[ωB97M-V//r²SCAN+rVV10] MoO2Br2-reacted amorphous MoO3 (4.1 OH/nm², molybdenum native-oxide model), i.e. after O-H* + MoO2Br2 → O-MoO2Br* + HBr, reaction MoO2Br* + H2 → MoHO2* + HBr, 1.46 nm² supercell (remark: not checked against measurements; one patch of a glass that a learned potential made; the precursor's own reaction is doubtful): TS energy relative to separated reactants = 1.28 eV, reaction energy from the separated reactants to the adsorbed products = 0.81 eV, reaction energy from the separated reactants to the separated products = 1.13 eV, ΔE_rxn (separated reactants → separated products, surface annealed) = 0.96 eV, energy cost of desorbing the volatile by-product = 0.32 eV
[ωB97M-V//r²SCAN+rVV10] hydroxyl-covered hexagonal La2O3(0001) (OH coverage 10.0 nm⁻²), reaction [C4H9S]* + Ru(tmm)(CO)3 → [C4H9S]Ru(tmm)(CO)2* + CO (Ru(tmm)(CO)3 = tricarbonyl(trimethylenemethane)ruthenium) at a full inhibitor layer of butanethiol (bound by BuSH + OH* → C4H9S* + H2O; 5.8 per nm²), less one molecule per cell,, 1.20 nm² supercell (remark: not checked against measurements; other bonds change too; the slab has a lower form; the surface has many forms, and lower ones may exist): reaction energy from the separated reactants to the adsorbed products = 1.53 eV, reaction energy from the separated reactants to the separated products = 1.57 eV
[ωB97M-V//r²SCAN+rVV10] a-HfO2 (6.7 OH/nm²), reaction OH* + OctSH → C8H17S* + H2O (OctSH = 1-octanethiol), 2.39 nm² supercell (remark: r2SCAN+rVV10 missed its lab check on barriers; a lower path may exist; one patch of a glass that a learned potential made): barrier height measured from the adsorbed state = 0.72 eV, TS energy relative to separated reactants = -0.93 eV
[transition-state theory on optB88-vdW//r²SCAN+rVV10] amorphous RuO2 film on Ru(0001) bearing 3.8 OH/nm² (model of the native oxide on Ru), reaction O-H* + Ru(tmm)(CO)3 → O-Ru(CO)3(tmm·H)* (Ru(tmm)(CO)3 = tricarbonyl(trimethylenemethane)ruthenium) at a full inhibitor layer of acetylacetone (enol) (bound by Hacac + OH* → C5H7O2* + H2O; 2.5 per nm²), less one molecule per cell,, 1.57 nm² supercell, gas pressure 10 Pa (remark: not checked against measurements; from a constrained structure, not a true saddle; its electronic state is in doubt; one patch of a glass that a learned potential made; the true top may be higher; with estimated vibrations): common logarithm of the forward reaction rate coefficient (per second, from the adsorbed state) at 250 °C = 1.8, lg(k_rev/s⁻¹), T = 250 °C = 4.6, log10 of the forward turnover frequency in s⁻¹ at 250 °C, neglecting the reverse reaction = -2.5
[transition-state theory on optB88-vdW//r²SCAN+rVV10] bare Mo(110), reaction MoO2Cl2 → MoO2Cl2* (between the inhibitors) at a full inhibitor layer of hexanethiol (bound by HexSH → C6H13S* + ½ H2; 5.9 per nm²), less one molecule per cell,, 1.54 nm² cell, gas at 10 Pa (remark: not checked against measurements; from a constrained structure, not a true saddle; the adsorbed precursor is ionized, so this holds only at about one per cell; the inhibitors move aside, over an unknown barrier; the reference layer relaxed to a lower form; the top may be a constrained point on the way into the layer; with estimated vibrations): log10(r_net / s⁻¹) per site at 250 °C, competing reactions neglected = 0.5, log10(r_net / s⁻¹) per site at 400 °C, competing reactions neglected = 0.3, log10(r_net / s⁻¹) per site at 550 °C, competing reactions neglected = 0.2
[rev-vdW-DF2//r²SCAN+rVV10] Si-H-terminated α-cristobalite SiO2(101) (4.9 groups/nm²), reaction Si-H* + Ru(PhEt)(Et-chd) → Si-Ru(Et-chd)(PhEt·H)* (Ru(PhEt)(Et-chd) = (1-ethyl-1,4-cyclohexadiene)(ethylbenzene)ruthenium), 1.63 nm² supercell (remark: not checked against measurements; the path runs on past a lower product): energy of the adsorbed products relative to the separated reactants, with surface annealing = 0.63 eV
[rev-vdW-DF2//r²SCAN+rVV10] TiN (100), bare, reaction MoCl5 → MoCl4* + Cl* at a full inhibitor layer of acetone (bound by acetone → C3H5O* + ½ H2; 3.4 per nm²), 1.78 nm² supercell (remark: not checked against measurements; from a constrained structure, not a true saddle): TS energy relative to separated reactants = -2.47 eV, shift of the transition-state energy by the inhibitor, inhibited less uninhibited surface, each at its best site = 2.36 eV
[transition-state theory on rev-vdW-DF2//r²SCAN+rVV10] native W oxide modelled as amorphous WO3 at an OH density of 4.1 nm⁻², after the reaction O-H* + MoOCl4 → O-MoOCl3* + HCl, reaction MoOCl3* + H2 → MoHOCl2* + HCl, 1.46 nm² supercell, gas pressure 10 Pa (remark: not checked against measurements; one patch of a glass that a learned potential made; the precursor's own reaction is doubtful; the reference surface relaxed to a lower form): log10(r_net / s⁻¹) per site at 150 °C, competing reactions neglected = -13.1, log10(r_net / s⁻¹) per site at 250 °C, competing reactions neglected = -10.2, log10(r_net / s⁻¹) per site at 350 °C, competing reactions neglected = -8.2, log10(r_net / s⁻¹) per site at 450 °C, competing reactions neglected = -6.7
[r²SCAN+rVV10] model of the native oxide film on cobalt, wurtzite CoO(0001) with bridging OH at a surface density of 5.7 nm⁻², reaction MoCl5 → MoCl4* + Cl* at a full inhibitor layer of butylphosphonic acid (bound by BuPO3H2 → PC4H10O3* + H*; 2.8 per nm²), 1.40 nm² supercell (remark: not checked against measurements; from a constrained structure, not a true saddle): TS energy relative to separated reactants = -0.89 eV, barrier height measured from the adsorbed state = 1.06 eV, shift of the transition-state energy by the inhibitor, inhibited less uninhibited surface, each at its best site = 3.20 eV
[transition-state theory on rev-vdW-DF2//r²SCAN+rVV10] clean Cu(111) surface, reaction [C4H7O2]* + HfCp(NMe2)3 → NMe2* + [C4H7O2]Hf(C5H5)(NMe2)2* (HfCp(NMe2)3 = (cyclopentadienyl)tris(dimethylamido)hafnium) at a full inhibitor layer of butanoic acid (bound by nPrCOOH → C4H7O2* + ½ H2; 6.1 per nm²), 1.48 nm² supercell, gas pressure 10 Pa (remark: not checked against measurements; a surface atom is drawn up, over an unknown barrier; from a constrained structure, not a true saddle; the final products' energy is unknown; with estimated vibrations): log10(r_net / s⁻¹) per site at 150 °C, competing reactions neglected = -67.6, log10(r_net / s⁻¹) per site at 250 °C, competing reactions neglected = -55.2, log10(r_net / s⁻¹) per site at 350 °C, competing reactions neglected = -46.7
[r²SCAN+rVV10] amorphous Ta2O5 with 4.7 OH per nm², carrying the product of O-H* + Ru(dmpd)2 → O-Ru(dmpd)* + Hdmpd, reaction Ru(dmpd)* + H2 → RuH* + Hdmpd, 1.27 nm² cell (remark: not checked against measurements; one patch of a glass that a learned potential made; the precursor's own reaction is doubtful; the reference surface relaxed to a lower form; the slab has a lower form): reaction energy from the separated reactants to the adsorbed products = -0.29 eV, reaction energy from the separated reactants to the separated products = 2.97 eV, ΔE_rxn (separated reactants → separated products, surface annealed) = 2.21 eV, energy cost of desorbing the volatile by-product = 3.26 eV
[transition-state theory on rev-vdW-DF2//r²SCAN+rVV10] bare Ru(0001), reaction C3H7O* + H2 → iPrOH + H* at a full inhibitor layer of isopropanol (bound by iPrOH → C3H7O* + ½ H2; 3.8 per nm²), 1.57 nm² cell, gas at 10 Pa (remark: r2SCAN+rVV10 missed its lab check on layers' densities and losses): Arrhenius desorption energy E_des of the gaseous product, T = 250 °C = 0.47 eV, 250 °C desorption rate constant of the gaseous product, as log10(k/s⁻¹) = 12.4
[HSE06-D3(BJ)//r²SCAN+rVV10] a-Al2O3 (7.2 OH/nm²), bis(acetylacetonato)dicarbonylruthenium adsorbed, 2.22 nm² supercell (remark: not checked against measurements; one patch of a glass that a learned potential made; the slab has a lower form): adsorption energy for molecular (undissociated) adsorption, negative if favorable = -1.58 eV
[rev-vdW-DF2//r²SCAN+rVV10] clean W(110) surface, reaction C11H26NSi* + H2O → C11H27NSi + OH* at a full inhibitor layer of (dimethylamino)dimethyl(octyl)silane (bound by SiMe2(nOct)(NMe2) → SiC11H26N* + CH3*; 1.3 per nm²), 1.48 nm² supercell (remark: r2SCAN+rVV10 missed its lab check on layers' densities and losses): reaction energy from the separated reactants to the separated products = 1.59 eV, ΔE_rxn (separated reactants → separated products, surface annealed) = 1.51 eV
[ωB97M-V//r²SCAN+rVV10] Si(100)-(2×1), with one H on each dimer atom, carrying the product of Si-H* + Ru(cymene)(chd) → Si-Ru(cymene)(chd·H)*, reaction Ru(cymene)(chd·H)* + H2 → Ru(chd·H)(H2)* + cymene (with further changes of bonds), 1.18 nm² cell (remark: not checked against measurements; a lower path may exist; the precursor's own reaction is doubtful): barrier height measured from the adsorbed state = 1.38 eV, TS energy relative to separated reactants = 1.29 eV
[optB88-vdW//r²SCAN+rVV10] amorphous TiO2 (4.1 OH per nm²) after chemisorption of (ethylcyclopentadienyl)(pyrrolyl)ruthenium as O-Ru(EtCp)* at O-H* sites with release of pyrrole, reaction Ru(EtCp)* + H2 → RuH(EtCp)* + H* (with that H on an atom that held the fragment), 1.46 nm² supercell (remark: not checked against measurements; one patch of a glass that a learned potential made): barrier height measured from the adsorbed state = 1.35 eV, TS energy relative to separated reactants = 1.16 eV
[transition-state theory on rev-vdW-DF2//r²SCAN+rVV10] Si0.5Ge0.5(100) with OH on each dimer's Si and H on its Ge, on alternate sides of the row, reaction O-H* + HfCl4 → O-HfCl3* + HCl, 1.22 nm² supercell, gas pressure 10 Pa (remark: this method missed its lab check on sticking probabilities; one random arrangement of the alloy): activation energy for reaction out of the adsorbed state from the Arrhenius equation at 250 °C = 0.53 eV, common logarithm of the forward reaction rate coefficient (per second, from the adsorbed state) at 250 °C = 7.7, lg(k_rev/s⁻¹), T = 250 °C = 9.2, log10 γ (γ = reaction probability per collision) at 250 °C = -0.5
[rev-vdW-DF2//r²SCAN+rVV10] non-crystalline Si3N4 with areal densities of 4.3 F and 4.3 NH per square nanometre, reaction N-H* + Ru(PhEt)(Et-chd) → N-Ru(Et-chd)(PhEt·H)* (Ru(PhEt)(Et-chd) = (1-ethyl-1,4-cyclohexadiene)(ethylbenzene)ruthenium), 1.16 nm² supercell (remark: r2SCAN+rVV10 missed its lab check on barriers; a higher saddle may lie on the way; a lower path may exist; crowded by its periodic images; its edge-sharing tetrahedra may be unusually reactive; one patch of a glass that a learned potential made; the slab has a lower form): barrier height measured from the adsorbed state = 2.24 eV
[rev-vdW-DF2//r²SCAN+rVV10] hydroxylated monoclinic ZrO2(-111), with 4.5 bridging OH per nm², carrying the product of Ru(acac)2(CO)2 → Ru(acac)(CO)2* + acac*, H2 adsorbed, 1.33 nm² supercell (remark: not checked against measurements; the precursor's own reaction is doubtful): adsorption energy for molecular (undissociated) adsorption, negative if favorable = -0.09 eV